Relaxed structures from a DFT study of the reaction B-N-H* + AlMe3 → B-N-AlMe2* + CH4 (next cycle's ligand exchange; following N-H* + BCl3 → N-BCl2* + HCl and then N-BCl2* + NH3 → N-BCl(NH2)* + HCl and then N-BCl(NH2)* + NH3 → N-B(NH2)2* + HCl; the grafted B is bonded to one NH of the surface) on β-Si3N4(0001) with 6.0 NH2 and 6.0 NH per nm²

They can include metastable forms, forms that only their symmetry keeps from distorting, and reference structures, such as a clean host or a free molecule. Many lattices were held, and may come from another functional. Learned potentials proposed many of the starting structures, and made any amorphous part.

A slab (1 Al, 1 B, 3 C, 57 H, 71 N and 45 Si atoms), relaxed in r2SCAN+rVV10 with the first 60 atoms held:
178
Lattice="13.1581 0 0 -6.5791 11.3953 0 0 0 27.5" pbc="T T F"
H 10.907 0.976 6
H 6.859 1.361 6
H 1.971 1.461 6
H 4.328 4.775 6
H 0.28 5.159 6
H 8.55 5.26 6
H -2.251 8.573 6
H 6.859 8.958 6
H 1.971 9.058 6
H 4.546 1.866 6.36
H -0.657 2.727 6.36
H 9.268 3.005 6.359
H -2.033 5.664 6.36
H 5.922 6.525 6.36
H 2.69 6.803 6.359
H 4.546 9.463 6.36
H -0.657 10.323 6.36
H -3.89 10.602 6.359
N 8.772 0 7.197
Si 10.487 0.212 7.197
Si 7.731 1.378 7.197
Si 1.52 2.207 7.197
N -0.203 2.392 7.197
N 4.609 2.426 7.197
N 8.752 2.779 7.197
N 2.193 3.798 7.197
Si 3.908 4.011 7.197
Si 1.152 5.177 7.197
Si 8.099 6.006 7.197
N -1.97 6.225 7.197
N 6.376 6.19 7.197
N 2.173 6.577 7.197
N -4.386 7.597 7.197
Si -2.672 7.809 7.197
Si 7.731 8.975 7.197
Si 1.52 9.804 7.197
N -0.203 9.989 7.197
N 4.609 10.023 7.197
N -4.406 10.375 7.197
N 4.386 0 8.649
N 10.985 1.02 8.649
N 1.97 1.372 8.649
N 6.782 1.406 8.649
Si 5.059 1.591 8.649
Si -1.152 2.42 8.649
Si 9.251 3.586 8.649
N -2.193 3.798 8.649
N 4.406 4.818 8.649
N 0.203 5.205 8.649
N 8.549 5.171 8.649
Si -1.52 5.39 8.649
Si 5.427 6.218 8.649
Si 2.672 7.384 8.649
N 4.386 7.597 8.649
N -2.173 8.617 8.649
N 1.97 8.969 8.649
N 6.782 9.003 8.649
Si 5.059 9.188 8.649
Si -1.152 10.017 8.649
Si -3.908 11.183 8.649
Si 10.492 0.202 10.104
Si 7.737 1.39 10.105
Si 1.506 2.207 10.103
N -0.219 2.391 10.093
N 4.62 2.413 10.097
N 8.76 2.791 10.095
N 2.193 3.798 10.132
Si 3.914 3.997 10.101
Si 1.158 5.187 10.1
Si 8.087 6.006 10.103
N -1.963 6.213 10.092
N 6.362 6.191 10.093
N 2.182 6.589 10.089
N -4.385 7.596 10.132
Si -2.664 7.799 10.103
Si 7.74 8.987 10.101
Si 1.503 9.802 10.104
N -0.22 9.99 10.095
N 4.616 10.011 10.093
N -4.399 10.39 10.095
N 2.192 11.393 10.139
N 0.211 5.221 11.55
Si 2.67 7.398 11.544
Si 5.078 9.183 11.548
N 4.385 0.002 11.649
N 10.991 1.003 11.558
N 1.951 1.375 11.557
N 6.798 1.421 11.563
Si 5.078 1.587 11.561
Si -1.162 2.411 11.555
Si 9.246 3.599 11.558
N -2.194 3.799 11.644
N 4.415 4.801 11.555
N 8.527 5.171 11.557
Si -1.51 5.387 11.553
Si 5.421 6.206 11.553
N 4.388 7.596 11.649
N -2.169 8.602 11.557
N 1.944 8.967 11.561
N 6.795 9.015 11.554
Si -1.164 10.008 11.557
Si -3.913 11.198 11.558
N -0.154 2.432 12.934
N 4.564 2.452 12.945
N 8.765 2.717 12.939
N 6.423 6.222 12.936
N -2.03 6.252 12.93
N 2.203 6.486 12.92
N -0.157 10.029 12.936
N 4.565 10.052 12.926
N -4.408 10.324 12.941
Si 10.486 0.233 13.028
Si 7.727 1.363 13.029
Si 1.538 2.205 13.023
Si 3.897 4.022 13.014
Si 1.135 5.143 13.012
Si 8.119 6.007 13.02
Si -2.683 7.829 13.023
Si 7.723 8.961 13.017
Si 1.531 9.818 13.024
N 2.197 3.794 13.175
N 8.768 7.599 13.181
N 2.2 11.393 13.207
H 3.012 6.34 13.529
H 4.121 1.819 13.615
H 9.518 2.675 13.627
H -0.481 3.126 13.61
H -2.448 5.618 13.614
H 6.089 6.909 13.614
H 4.226 9.41 13.635
H -3.648 10.271 13.624
H -0.508 10.687 13.632
H 1.867 7.87 14.104
N 10.954 1.123 14.428
N 6.715 1.306 14.425
N 2.106 1.386 14.43
N 4.337 4.952 14.419
N 0.122 5.086 14.399
N 8.677 5.174 14.422
N -2.241 8.729 14.426
N 1.996 8.852 14.376
N 6.714 8.899 14.431
H 11.93 1.389 14.469
H 6.019 2.034 14.521
H 5.332 5.126 14.517
H -0.569 5.818 14.495
H 1.809 0.432 14.58
H 8.38 4.219 14.564
H -1.256 8.916 14.564
H 6.11 9.699 14.578
H 10.675 0.661 15.287
H 7.18 1.127 15.305
H 2.068 1.93 15.283
H 3.954 4.567 15.277
H 0.597 4.932 15.28
H 8.658 5.706 15.282
H -2.644 8.377 15.286
H 7.243 8.697 15.272
H 3.493 7.068 15.583
B 2.644 9.01 15.616
H 0.009 7.381 16.004
H 2.275 11.039 16.001
N 3.229 7.784 16.264
N 2.814 10.24 16.294
H 2.203 4.564 16.447
H 4.069 7.997 16.796
C 0.173 7.49 17.081
H -0.02 8.542 17.326
H 3.113 10.285 17.254
C 2.415 4.984 17.441
H 3.475 4.781 17.649
H -0.608 6.901 17.581
Al 1.982 6.918 17.646
H 1.846 4.373 18.153
C 2.675 7.746 19.304
H 2.559 8.838 19.315
H 3.737 7.534 19.489
H 2.139 7.385 20.19

A slab (1 B, 48 H, 71 N and 45 Si atoms), relaxed in r2SCAN+rVV10 with the first 60 atoms held:
165
Lattice="13.1581 0 0 -6.5791 11.3953 0 0 0 27.5" pbc="T T F"
H 10.907 0.976 6
H 6.859 1.361 6
H 1.971 1.461 6
H 4.328 4.775 6
H 0.28 5.159 6
H 8.55 5.26 6
H -2.251 8.573 6
H 6.859 8.958 6
H 1.971 9.058 6
H 4.546 1.866 6.36
H -0.657 2.727 6.36
H 9.268 3.005 6.359
H -2.033 5.664 6.36
H 5.922 6.525 6.36
H 2.69 6.803 6.359
H 4.546 9.463 6.36
H -0.657 10.323 6.36
H -3.89 10.602 6.359
N 8.772 0 7.197
Si 10.487 0.212 7.197
Si 7.731 1.378 7.197
Si 1.52 2.207 7.197
N -0.203 2.392 7.197
N 4.609 2.426 7.197
N 8.752 2.779 7.197
N 2.193 3.798 7.197
Si 3.908 4.011 7.197
Si 1.152 5.177 7.197
Si 8.099 6.006 7.197
N -1.97 6.225 7.197
N 6.376 6.19 7.197
N 2.173 6.577 7.197
N -4.386 7.597 7.197
Si -2.672 7.809 7.197
Si 7.731 8.975 7.197
Si 1.52 9.804 7.197
N -0.203 9.989 7.197
N 4.609 10.023 7.197
N -4.406 10.375 7.197
N 4.386 0 8.649
N 10.985 1.02 8.649
N 1.97 1.372 8.649
N 6.782 1.406 8.649
Si 5.059 1.591 8.649
Si -1.152 2.42 8.649
Si 9.251 3.586 8.649
N -2.193 3.798 8.649
N 4.406 4.818 8.649
N 0.203 5.205 8.649
N 8.549 5.171 8.649
Si -1.52 5.39 8.649
Si 5.427 6.218 8.649
Si 2.672 7.384 8.649
N 4.386 7.597 8.649
N -2.173 8.617 8.649
N 1.97 8.969 8.649
N 6.782 9.003 8.649
Si 5.059 9.188 8.649
Si -1.152 10.017 8.649
Si -3.908 11.183 8.649
Si 10.492 0.201 10.103
Si 7.738 1.39 10.103
Si 1.505 2.207 10.102
N -0.219 2.392 10.094
N 4.617 2.413 10.095
N 8.76 2.791 10.094
N 2.193 3.798 10.133
Si 3.914 3.998 10.101
Si 1.159 5.189 10.101
Si 8.086 6.005 10.102
N -1.962 6.213 10.093
N 6.361 6.189 10.094
N 2.182 6.59 10.091
N -4.385 7.596 10.132
Si -2.664 7.798 10.102
Si 7.739 8.986 10.101
Si 1.504 9.802 10.106
N -0.22 9.99 10.094
N 4.617 10.01 10.094
N -4.399 10.388 10.093
N 2.192 11.393 10.135
Si 2.67 7.402 11.549
N 4.384 0.001 11.644
N 10.992 1 11.557
N 1.948 1.373 11.556
N 6.796 1.425 11.56
Si 5.076 1.585 11.556
Si -1.165 2.409 11.554
Si 9.247 3.6 11.557
N -2.193 3.799 11.643
N 4.416 4.798 11.557
N 0.214 5.22 11.554
N 8.528 5.172 11.557
Si -1.506 5.386 11.554
Si 5.419 6.206 11.555
N 4.388 7.596 11.645
N -2.168 8.601 11.556
N 1.942 8.969 11.565
N 6.796 9.016 11.555
Si 5.076 9.184 11.552
Si -1.163 10.007 11.556
Si -3.913 11.197 11.555
N -0.159 2.431 12.935
N 4.553 2.444 12.94
N 8.767 2.718 12.938
N -2.02 6.25 12.935
N 6.421 6.221 12.94
N 2.206 6.489 12.921
N -0.16 10.031 12.934
N 4.56 10.047 12.933
N -4.402 10.321 12.938
Si 10.481 0.229 13.026
Si 7.728 1.363 13.022
Si 1.532 2.203 13.018
Si 3.894 4.018 13.012
Si 1.144 5.149 13.013
Si 8.117 6.007 13.019
Si -2.68 7.824 13.019
Si 7.724 8.961 13.018
Si 1.531 9.812 13.037
N 8.775 0 13.191
N 2.193 3.79 13.181
N -4.386 7.598 13.182
H 4.107 1.81 13.605
H 9.528 2.662 13.618
H -0.495 3.112 13.617
H -2.437 5.617 13.619
H 2.993 6.386 13.565
H 6.091 6.916 13.612
H 4.192 9.406 13.632
H -3.639 10.268 13.616
H -0.511 10.688 13.632
H 1.852 7.899 14.199
N 10.938 1.118 14.432
N 6.714 1.324 14.423
N 2.092 1.37 14.424
N 4.335 4.928 14.427
N 0.146 5.104 14.42
N 8.678 5.172 14.422
N -2.234 8.724 14.425
N 1.985 8.889 14.409
N 6.721 8.886 14.424
H 1.789 0.413 14.546
H 11.92 1.353 14.499
H 6.009 2.049 14.476
H 8.389 4.211 14.545
H 5.322 5.137 14.523
H -0.519 5.858 14.53
H -1.249 8.914 14.564
H 6.063 9.64 14.579
H 10.621 0.642 15.273
H 7.2 1.236 15.306
H 2.004 1.898 15.283
H 3.969 4.517 15.279
H 0.656 4.945 15.28
H 8.621 5.696 15.285
H -2.667 8.4 15.28
H 7.219 8.655 15.274
B 2.581 9.116 15.692
H 3.387 7.157 15.917
H 2.056 11.151 15.888
N 2.65 10.43 16.262
N 3.135 8.005 16.403
H 2.887 10.572 17.23
H 3.641 8.121 17.264

A slab (1 Al, 1 B, 2 C, 53 H, 71 N and 45 Si atoms), relaxed in r2SCAN+rVV10 with the first 60 atoms held:
173
Lattice="13.1581 0 0 -6.5791 11.3953 0 0 0 27.5" pbc="T T F"
H 10.907 0.976 6
H 6.859 1.361 6
H 1.971 1.461 6
H 4.328 4.775 6
H 0.28 5.159 6
H 8.55 5.26 6
H -2.251 8.573 6
H 6.859 8.958 6
H 1.971 9.058 6
H 4.546 1.866 6.36
H -0.657 2.727 6.36
H 9.268 3.005 6.359
H -2.033 5.664 6.36
H 5.922 6.525 6.36
H 2.69 6.803 6.359
H 4.546 9.463 6.36
H -0.657 10.323 6.36
H -3.89 10.602 6.359
N 8.772 0 7.197
Si 10.487 0.212 7.197
Si 7.731 1.378 7.197
Si 1.52 2.207 7.197
N -0.203 2.392 7.197
N 4.609 2.426 7.197
N 8.752 2.779 7.197
N 2.193 3.798 7.197
Si 3.908 4.011 7.197
Si 1.152 5.177 7.197
Si 8.099 6.006 7.197
N -1.97 6.225 7.197
N 6.376 6.19 7.197
N 2.173 6.577 7.197
N -4.386 7.597 7.197
Si -2.672 7.809 7.197
Si 7.731 8.975 7.197
Si 1.52 9.804 7.197
N -0.203 9.989 7.197
N 4.609 10.023 7.197
N -4.406 10.375 7.197
N 4.386 0 8.649
N 10.985 1.02 8.649
N 1.97 1.372 8.649
N 6.782 1.406 8.649
Si 5.059 1.591 8.649
Si -1.152 2.42 8.649
Si 9.251 3.586 8.649
N -2.193 3.798 8.649
N 4.406 4.818 8.649
N 0.203 5.205 8.649
N 8.549 5.171 8.649
Si -1.52 5.39 8.649
Si 5.427 6.218 8.649
Si 2.672 7.384 8.649
N 4.386 7.597 8.649
N -2.173 8.617 8.649
N 1.97 8.969 8.649
N 6.782 9.003 8.649
Si 5.059 9.188 8.649
Si -1.152 10.017 8.649
Si -3.908 11.183 8.649
Si 10.491 0.203 10.102
Si 7.74 1.387 10.101
Si 1.504 2.208 10.101
N -0.219 2.391 10.094
N 4.618 2.414 10.094
N 8.759 2.792 10.093
N 2.193 3.798 10.131
Si 3.914 3.997 10.101
Si 1.159 5.189 10.101
Si 8.087 6.003 10.104
N -1.964 6.211 10.094
N 6.361 6.194 10.098
N 2.182 6.59 10.091
N -4.385 7.596 10.136
Si -2.662 7.797 10.104
Si 7.74 8.984 10.098
Si 1.505 9.801 10.111
N -0.219 9.986 10.093
N 4.62 10.011 10.094
N -4.402 10.388 10.093
N 2.194 11.392 10.126
Si 5.069 9.183 11.548
Si -3.902 11.204 11.545
N 4.39 0.004 11.635
N 10.992 0.998 11.554
N 1.949 1.372 11.554
N 6.799 1.418 11.553
Si 5.084 1.588 11.554
Si -1.164 2.405 11.557
Si 9.245 3.595 11.558
N 10.964 3.795 11.644
N 4.414 4.799 11.555
N 0.212 5.217 11.551
N 8.529 5.174 11.559
Si -1.507 5.382 11.555
Si 5.414 6.207 11.555
Si 2.66 7.405 11.552
N 4.384 7.596 11.65
N -2.171 8.6 11.559
N 1.941 8.97 11.571
N 6.795 9.01 11.563
Si -1.161 10.006 11.554
N -0.154 2.421 12.936
N 4.572 2.451 12.937
N 8.764 2.706 12.932
N -2.019 6.247 12.936
N 6.431 6.229 12.934
N 2.192 6.492 12.92
N -0.169 10.021 12.934
N 4.586 10.052 12.936
N -4.369 10.312 12.928
Si 10.474 0.23 13.024
Si 7.729 1.346 13.018
Si 1.538 2.205 13.018
Si 3.897 4.015 13.012
Si 1.139 5.148 13.012
Si 8.127 5.995 13.032
Si -2.668 7.821 13.027
Si 7.76 8.954 12.989
Si 1.519 9.797 13.065
N 2.195 3.793 13.174
N -4.385 7.594 13.201
N 2.196 11.38 13.165
H 4.159 1.818 13.624
H 9.523 2.645 13.615
H -0.496 3.094 13.624
H -2.434 5.615 13.624
H 2.974 6.397 13.568
H -3.586 10.241 13.583
H -0.522 10.671 13.637
H 5.998 6.71 13.715
H 4.271 9.403 13.661
H 6.12 9.954 14.197
H 1.783 7.921 14.253
N 10.911 1.124 14.427
N 6.73 1.284 14.425
N 2.12 1.382 14.418
N 4.338 4.923 14.423
N 0.144 5.087 14.418
N 8.702 5.15 14.411
N -2.241 8.721 14.437
H 1.85 0.419 14.548
H 11.887 1.362 14.537
H 8.435 4.179 14.503
N 1.916 8.908 14.472
N 6.808 9.242 14.501
H 6.074 2.041 14.564
H 5.325 5.002 14.628
H -0.518 5.84 14.555
H -1.259 8.918 14.587
H 3.963 7.338 15.044
H 7.488 9.765 15.059
H 10.544 0.663 15.258
H 7.237 1.078 15.276
H 2.056 1.905 15.282
H 3.836 4.645 15.258
H 0.64 4.881 15.276
H 8.596 5.644 15.287
H -2.675 8.378 15.286
B 2.984 9.106 15.452
N 4.09 8.203 15.563
H 6.611 5.935 16.113
Al 5.82 8.465 16.125
N 2.953 10.301 16.247
H 2.076 10.782 16.35
C 6.771 6.84 16.708
H 7.856 7.003 16.769
H 5.813 10.987 16.849
H 3.552 10.389 17.053
C 6.095 10.03 17.308
H 7.151 10.125 17.598
H 6.447 6.595 17.728
H 5.541 9.957 18.253

A slab (1 Al, 1 B, 2 C, 53 H, 71 N and 45 Si atoms), relaxed in r2SCAN+rVV10 with the first 60 atoms held:
173
Lattice="13.1581 0 0 -6.5791 11.3953 0 0 0 27.5" pbc="T T F"
H 10.907 0.976 6
H 6.859 1.361 6
H 1.971 1.461 6
H 4.328 4.775 6
H 0.28 5.159 6
H 8.55 5.26 6
H -2.251 8.573 6
H 6.859 8.958 6
H 1.971 9.058 6
H 4.546 1.866 6.36
H -0.657 2.727 6.36
H 9.268 3.005 6.359
H -2.033 5.664 6.36
H 5.922 6.525 6.36
H 2.69 6.803 6.359
H 4.546 9.463 6.36
H -0.657 10.323 6.36
H -3.89 10.602 6.359
N 8.772 0 7.197
Si 10.487 0.212 7.197
Si 7.731 1.378 7.197
Si 1.52 2.207 7.197
N -0.203 2.392 7.197
N 4.609 2.426 7.197
N 8.752 2.779 7.197
N 2.193 3.798 7.197
Si 3.908 4.011 7.197
Si 1.152 5.177 7.197
Si 8.099 6.006 7.197
N -1.97 6.225 7.197
N 6.376 6.19 7.197
N 2.173 6.577 7.197
N -4.386 7.597 7.197
Si -2.672 7.809 7.197
Si 7.731 8.975 7.197
Si 1.52 9.804 7.197
N -0.203 9.989 7.197
N 4.609 10.023 7.197
N -4.406 10.375 7.197
N 4.386 0 8.649
N 10.985 1.02 8.649
N 1.97 1.372 8.649
N 6.782 1.406 8.649
Si 5.059 1.591 8.649
Si -1.152 2.42 8.649
Si 9.251 3.586 8.649
N -2.193 3.798 8.649
N 4.406 4.818 8.649
N 0.203 5.205 8.649
N 8.549 5.171 8.649
Si -1.52 5.39 8.649
Si 5.427 6.218 8.649
Si 2.672 7.384 8.649
N 4.386 7.597 8.649
N -2.173 8.617 8.649
N 1.97 8.969 8.649
N 6.782 9.003 8.649
Si 5.059 9.188 8.649
Si -1.152 10.017 8.649
Si -3.908 11.183 8.649
N 8.775 0 10.12
Si 10.496 0.198 10.1
Si 7.741 1.387 10.092
Si 1.503 2.21 10.101
N -0.221 2.397 10.095
N 4.614 2.415 10.089
N 8.757 2.793 10.1
N 2.192 3.8 10.131
Si 3.912 4.002 10.101
Si 1.157 5.189 10.102
Si 8.087 6.005 10.104
N -1.962 6.211 10.097
N 6.363 6.188 10.093
N 2.183 6.588 10.092
N -4.386 7.596 10.13
Si -2.666 7.798 10.106
Si 7.737 8.984 10.102
Si 1.512 9.802 10.104
N -0.216 9.995 10.099
N 4.619 10.008 10.096
N -4.403 10.388 10.092
N 6.787 1.41 11.539
Si 5.065 1.586 11.543
Si 2.676 7.397 11.55
Si -3.922 11.201 11.55
N 4.374 0.003 11.638
N 10.996 0.999 11.553
N 1.946 1.378 11.553
Si -1.165 2.409 11.558
Si 9.235 3.6 11.569
N 4.418 4.798 11.554
N 0.214 5.217 11.557
N 8.531 5.175 11.561
Si -1.506 5.384 11.56
Si 5.424 6.203 11.557
N 4.393 7.592 11.646
N -2.176 8.604 11.563
N 1.972 8.973 11.553
N 6.796 9.019 11.556
Si 5.076 9.18 11.559
Si -1.17 10.01 11.551
N 10.956 3.796 11.661
N -0.156 2.422 12.937
N 4.549 2.445 12.929
N 6.427 6.213 12.941
N -2.004 6.256 12.945
N 2.196 6.504 12.926
N -0.154 10.029 12.921
N 4.565 10.043 12.944
N -4.412 10.326 12.934
Si 10.485 0.223 13.015
Si 7.739 1.332 12.977
Si 1.535 2.208 13.019
N 8.719 2.726 12.96
Si 3.898 4.026 13.016
Si 1.147 5.156 13.018
Si 8.122 6.009 13.028
Si -2.679 7.822 13.03
Si 7.72 8.96 13.021
Si 1.539 9.787 13.029
N 2.201 11.382 13.125
N 2.195 3.795 13.178
N -4.385 7.604 13.17
H 4.079 1.823 13.59
H 9.485 2.669 13.636
H -0.495 3.102 13.62
H -2.436 5.625 13.623
H 2.962 6.438 13.599
H 6.081 6.887 13.625
H -3.676 10.343 13.637
H 4.182 9.418 13.652
H -0.694 9.955 13.777
H 5.983 0.631 14.256
H 1.781 7.934 14.318
N 10.918 1.144 14.403
N 6.692 1.349 14.426
N 2.109 1.376 14.419
H 6.15 2.217 14.396
N 4.345 4.918 14.422
N 0.153 5.092 14.425
N 8.706 5.199 14.429
N 6.731 8.886 14.43
H 11.896 1.37 14.522
N -2.231 8.687 14.466
N 1.938 8.928 14.463
H 1.766 0.441 14.591
H 8.417 4.253 14.632
H 5.321 5.139 14.56
H -0.553 5.801 14.56
H 6.074 9.634 14.606
H -1.328 8.555 14.919
H -2.941 8.664 15.187
H 10.481 0.928 15.288
H 2.122 1.922 15.271
H 3.905 4.621 15.282
H 0.617 4.838 15.286
H 8.749 5.753 15.274
H 7.193 8.589 15.279
H 2.459 11.09 15.566
B 1.378 9.463 15.712
N 1.664 10.793 16.123
Al 7.202 0.897 16.341
H 9.117 2.68 16.321
H 0.423 7.637 16.27
N 0.453 8.631 16.437
H -1.698 11.162 16.525
H 7.602 3.41 16.848
C 8.21 2.497 16.914
H 4.764 1.446 17.047
C 5.405 0.555 17.086
H 0.214 8.869 17.388
H 8.538 2.424 17.958
H 5.42 0.232 18.134

A slab (1 Al, 1 B, 2 C, 53 H, 71 N and 45 Si atoms), relaxed in r2SCAN+rVV10 with the first 60 atoms held:
173
Lattice="13.1581 0 0 -6.5791 11.3953 0 0 0 27.5" pbc="T T F"
H 10.907 0.976 6
H 6.859 1.361 6
H 1.971 1.461 6
H 4.328 4.775 6
H 0.28 5.159 6
H 8.55 5.26 6
H -2.251 8.573 6
H 6.859 8.958 6
H 1.971 9.058 6
H 4.546 1.866 6.36
H -0.657 2.727 6.36
H 9.268 3.005 6.359
H -2.033 5.664 6.36
H 5.922 6.525 6.36
H 2.69 6.803 6.359
H 4.546 9.463 6.36
H -0.657 10.323 6.36
H -3.89 10.602 6.359
N 8.772 0 7.197
Si 10.487 0.212 7.197
Si 7.731 1.378 7.197
Si 1.52 2.207 7.197
N -0.203 2.392 7.197
N 4.609 2.426 7.197
N 8.752 2.779 7.197
N 2.193 3.798 7.197
Si 3.908 4.011 7.197
Si 1.152 5.177 7.197
Si 8.099 6.006 7.197
N -1.97 6.225 7.197
N 6.376 6.19 7.197
N 2.173 6.577 7.197
N -4.386 7.597 7.197
Si -2.672 7.809 7.197
Si 7.731 8.975 7.197
Si 1.52 9.804 7.197
N -0.203 9.989 7.197
N 4.609 10.023 7.197
N -4.406 10.375 7.197
N 4.386 0 8.649
N 10.985 1.02 8.649
N 1.97 1.372 8.649
N 6.782 1.406 8.649
Si 5.059 1.591 8.649
Si -1.152 2.42 8.649
Si 9.251 3.586 8.649
N -2.193 3.798 8.649
N 4.406 4.818 8.649
N 0.203 5.205 8.649
N 8.549 5.171 8.649
Si -1.52 5.39 8.649
Si 5.427 6.218 8.649
Si 2.672 7.384 8.649
N 4.386 7.597 8.649
N -2.173 8.617 8.649
N 1.97 8.969 8.649
N 6.782 9.003 8.649
Si 5.059 9.188 8.649
Si -1.152 10.017 8.649
Si -3.908 11.183 8.649
Si 10.489 0.199 10.094
Si 7.735 1.383 10.101
Si 1.508 2.208 10.102
N -0.218 2.39 10.092
N 4.615 2.413 10.093
N 8.763 2.786 10.099
N 2.194 3.799 10.131
Si 3.914 3.998 10.101
Si 1.163 5.191 10.1
Si 8.087 6.009 10.102
N -1.962 6.214 10.093
N 6.361 6.19 10.095
N 2.185 6.592 10.095
N -4.386 7.598 10.127
Si -2.666 7.8 10.101
Si 7.738 8.987 10.102
Si 1.503 9.8 10.109
N -0.221 9.989 10.094
N 4.62 10.011 10.1
N -4.402 10.389 10.093
N 2.192 11.391 10.123
N 10.982 1.008 11.547
N 6.788 1.406 11.549
Si -1.163 2.412 11.548
N 4.377 0.001 11.641
N 1.946 1.373 11.555
Si 5.072 1.584 11.553
Si 9.25 3.605 11.551
N -2.188 3.803 11.644
N 4.413 4.801 11.556
N 0.219 5.217 11.552
N 8.543 5.182 11.556
Si -1.499 5.389 11.55
Si 5.417 6.207 11.557
Si 2.667 7.407 11.558
N -2.169 8.6 11.553
N 1.94 8.972 11.569
N 6.799 9.013 11.559
Si 5.083 9.189 11.563
Si -1.168 10.009 11.554
Si -3.917 11.196 11.556
N 4.389 7.603 11.659
N -0.159 2.431 12.934
N 4.558 2.448 12.937
N 8.742 2.726 12.924
N 6.423 6.205 12.939
N -2.005 6.255 12.933
N 2.197 6.498 12.927
N -0.174 10.024 12.933
N -4.409 10.323 12.94
Si 10.44 0.215 12.985
Si 7.709 1.366 13.02
Si 1.538 2.202 13.02
Si 3.896 4.021 13.015
Si 1.148 5.153 13.013
Si 8.118 6.015 13.016
Si -2.669 7.829 13.022
Si 7.73 8.956 13.025
N 4.586 10.07 12.953
N 8.754 0.003 13.14
Si 1.513 9.798 13.055
N 2.193 3.79 13.178
N -4.372 7.595 13.17
H 4.13 1.814 13.614
H -0.464 3.148 13.597
H -2.338 5.615 13.649
H 2.974 6.407 13.585
H 6.099 6.901 13.615
H -3.656 10.293 13.628
H -0.538 10.651 13.649
H 4.253 9.431 13.674
H 9.031 3.18 13.782
H 1.866 7.935 14.318
N 11.018 1.061 14.444
H 12.034 1.153 14.35
N 6.732 1.345 14.434
N 2.085 1.372 14.429
H 10.69 2.027 14.391
N 4.331 4.934 14.423
N 0.145 5.088 14.421
N -2.234 8.714 14.433
N 6.745 8.835 14.428
H 6.022 2.059 14.52
H 5.314 5.14 14.546
N 8.621 5.172 14.454
N 1.958 8.936 14.459
H 1.77 0.422 14.577
H -0.462 5.881 14.584
H -1.255 8.893 14.617
H 6.048 9.527 14.655
H 8.005 4.455 14.817
H 8.885 5.783 15.217
H 7.219 1.198 15.308
H 2.03 1.908 15.285
H 3.919 4.588 15.281
H 0.654 4.857 15.266
H -2.729 8.463 15.278
H 7.212 8.509 15.263
H 3.982 7.547 15.613
B 2.779 9.344 15.596
H 1.76 11.029 15.928
N 3.779 8.429 16.055
N 2.657 10.633 16.186
Al 10.506 0.546 16.348
H 8.793 2.524 16.364
H 10.402 3.122 16.744
H 6.096 10.514 16.654
C 9.717 2.278 16.91
H 4.281 8.586 16.912
H -0.168 0.809 17.028
C 12.24 0.011 17.122
H 9.453 2.299 17.974
H 5.581 11.186 18.194
